We ran r2SCAN ΔSCF on r2SCAN+rVV10 geometries on a Co atom (bonded to 4 C and Co, and to Ru and Al of the surface) of intact adsorbed dicobalt hexacarbonyl tert-butylacetylene on bare RuAl (110) substrate (at a coverage of 1.00/nm²) (remark: its lab check passed, but had no case like this; partly dissociated, with a bond stretched by over 18%; its calibration, in a metal, may not carry over; at best metastable, as a reacted form is lower; less sure for a transition metal in a compound) and found that its EB(Co 2p3/2) (EF = 0, calibrated to one experimental line) is 778.61 eV.
When W on Ga's site with added H near the interface of amorphous Al2O3 on β-Ga2O3(-201) (7.0 Å deep, β-Ga2O3 side of interface 1) is calculated with r2SCAN (remark: one site in one model; the passivant doesn't stay bonded at the defect; its depth differs with its charge; not checked against measurements), the (+4/+3) charge transition level above the VBM of β-Ga2O3 is 0.96 eV, the (+3/+2) charge transition level above the VBM of β-Ga2O3 is 1.85 eV and the (+2/+1) charge transition level above the VBM of β-Ga2O3 is 2.81 eV.
When a NH2-treated Ga dangling bond (N3 back-bonded) near the SiO2/GaN interface on the polar faces (0.6 Å deep in GaN, interface 1, Ga-face (0001) GaN/SiO2) is calculated with HSE06 (remark: one site in one model; the passivant also bonds to other atoms; its depth differs with its charge; this method missed its lab check), the one third of the trace of the 14N hyperfine tensor A, atom with the most spin, charge state +1 is 29.7 MHz.
When an extra Ag atom in porous organosilicate glass (SiCOH) with two methyl groups to three Si (total cell charge 0, mean over cells of the lowest-energy site) is calculated with DD-PBE0 on r2SCAN geometries (remark: not checked against measurements; the glass is a bond-switching model), the solution energy relative to an isolated Ag atom is 0.10 eV.
We ran ωB97M-V without VV10//ωB97X-D3(BJ) on gaseous Zr(GeH3)(NMe2)3 (name: tris(dimethylamido)(germyl)zirconium) and found that its dipole moment μ is 4.43 D.
We ran HSE06 on r2SCAN geometries on a Ga atom (bonded to 4 O; 2.71 Å from the defect) at an O vacancy (charge +2; the missing O was bonded to 1 In and 2 Zn; nearest metals Zn at 2.0 Å, In at 2.2 Å, Zn at 2.4 Å, Ga at 2.7 Å and Ga at 2.7 Å) in amorphous InGaZnO4 (remark: such values missed their lab check; a learned potential made the glass) and found that its ⁷¹Ga quadrupolar coupling constant C_Q is 26.6 MHz.
We ran rev-vdW-DF2 on a lone tantalum adatom on monolayer WS2 (remark: the same calculation in r2SCAN+rVV10 missed its lab check on barriers; a closer site of lower spin may have been missed; the adatom is metastable, as it's lower once it enters or rearranges the surface) and found that its lowest-barrier direction's hop activation energy is 0.761 eV.
When an adlayer of CH3C on Ir(100) (1.19 nm² cell) is calculated with r2SCAN+rVV10//rev-vdW-DF2, the mean reaction energy per adsorbate for forming the adlayer from CH4(g) and H2(g), at 0.8 nm⁻² is 0.63 eV, the mean reaction energy per adsorbate for forming the adlayer from CH4(g) and H2(g), at 3.4 nm⁻² is 0.63 eV, the mean reaction energy per adsorbate for forming the adlayer from CH4(g) and H2(g), at 5.0 nm⁻² is 0.75 eV, the mean reaction energy per adsorbate for forming the adlayer from CH4(g) and H2(g), at 6.7 nm⁻² is 0.82 eV, the mean reaction energy per adsorbate for forming the adlayer from CH4(g) and H2(g), at 7.6 nm⁻² is 0.97 eV and the mean reaction energy per adsorbate for forming the adlayer from CH4(g) and H2(g), at 8.4 nm⁻² is 1.12 eV.
When the band of the less bonded N-H stretch of hydrogen-bonded NH2 bonded to Hf and Si (one mode per cell) at the reacting site before the step N-HfCl3* + NH3 → N-HfCl2(NH2)* + HCl (earlier: HfCl4 binds at N-H and loses Cl as HCl) on β-Si3N4(0001) with 6.0 NH2/nm² and 6.0 NH/nm² (in-plane cell area of 1.5 nm²) is calculated with PBEsol (remark: such values missed their lab check in r2SCAN+rVV10), the ν̃_harm is 3369 cm^-1.
We ran r2SCAN on zirconium-doped Ga2O3 in the α (R-3c) phase (Zr on 3.12% of Ga sites, 1.3×10²¹ Zr atoms per cm³) (regularly spaced neutral dopants, constrained to the pristine r2SCAN cell) (remark: not checked against measurements) and found that its Δ_SOC(EF − EC) for the undoped host with rigid bands at the same electron concentration n is 0.000 eV.
When the reaction Sn-O + H2O → Sn-OH + H-O of one molecule with one Sn-O bond in amorphous ZnSnO3 network (lowest among the bonds of this kind examined) is calculated with rev-vdW-DF2 on r2SCAN+rVV10 geometries (remark: barely checked against measurements; a learned potential made the glass; probably about 0.2 eV too low, to judge by coupled cluster on molecules; the search is unsure in glasses with a metal; the molecule may have easier ways to react; the attacked bond doesn't fully break), the transition-state energy relative to the gas-phase molecule and pristine glass is 0.54 eV.
When the B_N defect in wurtzite gallium mononitride (P63mc, No. 186) (q = -1, 1 unpaired spin, defect density 1e20 cm⁻³, without phonon-carrier scattering) is calculated with PBEsol (partly with r2SCAN force constants) + T-matrix and Boltzmann transport (remark: the same calculation in r2SCAN missed its lab check on dopants that give free carriers; the defect's scattering is probably a little low; leaves out scattering by the defect's spin or reorientation; the change in the bonds probably reaches beyond the atoms calculated; from a small supercell, whose images affect the defect strongly), the average defect scattering rate of 1 THz phonons from the force-constant difference alone is 0.47 ns⁻¹, the average defect scattering rate of 1.5 THz phonons from the force-constant difference alone is 2.6 ns⁻¹, the average defect scattering rate of 2 THz phonons from the force-constant difference alone is 9.8 ns⁻¹, the average defect scattering rate of 3 THz phonons from the force-constant difference alone is 66 ns⁻¹, the average defect scattering rate of 4 THz phonons from the force-constant difference alone is 71 ns⁻¹ and the average defect scattering rate of 6 THz phonons from the force-constant difference alone is 43 ns⁻¹.
We ran r2SCAN on an O atom (bonded to 3 Ga; 3.02 Å from the defect) at an O vacancy (charge 0; the missing O was bonded to 3 Ga; nearest metals Ga at 1.4 Å, Ga at 1.6 Å, Ga at 2.8 Å, Ga at 3.2 Å and Ga at 3.4 Å) in amorphous In-Ga-O with In:Ga = 1:5 (remark: not checked against measurements; a learned potential made the glass; with the core hole its sign may differ) and found that its O 1s XPS binding energy shift (initial-state approximation) referenced to the mean of all O sites in the defect-free film is 0.47 eV and its initial-state oxygen 1s core-electron binding energy minus that of the same atom without the defect is 0.06 eV.
We ran DD-r2SCAN on the Sc_Si–F_i center in 4H-carborundum (most favourable atomic arrangement for each defect charge) (remark: not checked against measurements) and found that its lowest principal value of the elastic dipole tensor for q = -2, EF = E_VBM (positive = expansive) is 22.3 eV, its elastic dipole tensor, middle principal component, q = -2, EF at VBM, positive if the defect expands the lattice is 26.1 eV and its elastic dipole tensor, max. principal value (q = -2, EF at VBM, > 0 for expansion) is 30.9 eV.
When RuCp2 adsorbed on α-quartz SiO2(0001) with 9.7 F per nm² (molecular adsorption, coverage 0.70 nm⁻²) is calculated with r2SCAN+rVV10, the smallest interatomic distance between non-bonded adsorbate H and surface O atoms is 2.57 angstrom.
We ran PBEsol ΔSCF on r2SCAN+rVV10 geometries on an O atom (in C5H7CuO2; bonded to C and Cu) of the adsorbed product of the step Cu(acac)2 → Cu(acac)* + acac* on bare Al(111) surface (at a coverage of 0.91/nm²) (remark: its lab check passed, but had no case like this; the product may have lower forms) and found that its EB(O 1s) (EF = 0, calibrated to one experimental line) is 531.62 eV.